Substitutional iridium on the copper site in monoclinic Cu2ZnGeTeS3 [Cm, no. 8] was studied in the study of a defect (r2SCAN, against HSE06's band edges), where its energy of formation of the defect with the Fermi energy at the gap centre, in the growth limit that favours it equals 3.22 eV.
Within r2SCAN+rVV10, the (011) face of triclinic Hg3Cd8MoTe12 [P1, no. 1] (remark: perhaps lowered by a distortion) is found to have a surface formation energy of 0.43 J/m^2.
rhombohedral ordered Hg0.2Cd0.8Te [R3m, no. 160] was studied in r2SCAN+rVV10, where its shear modulus G equals 14 GPa and its Young's modulus E equals 37 GPa.
Within r2SCANh, hexagonal MoN2 (molybdenum dinitride) [P-6m2, no. 187] is found to have an average volume per atom of 9.3 Å^3/atom.
cubic Na8SnSb4 [Fd-3m, no. 227] was studied in r2SCAN+rVV10, where its density equals 3.29 g/cm3, its energy above the lowest-energy combination of other phases equals -4 meV per atom and its cohesive energy equals 2.33 eV/atom.
The (22-1) face of monoclinic VCrSi4 [P2, no. 3] was studied in r2SCAN meta-GGA, where its surface formation energy equals 2.00 J/m^2.
Within r2SCAN meta-GGA, orthorhombic SiBr3F [Pnma, no. 62] is found to have a B0 of 4 GPa.
trigonal BaIn2Ge2 [P-3m1, no. 164] was studied in r2SCAN meta-GGA, where its average formation energy E_f for a vacancy set equals 1.54 eV.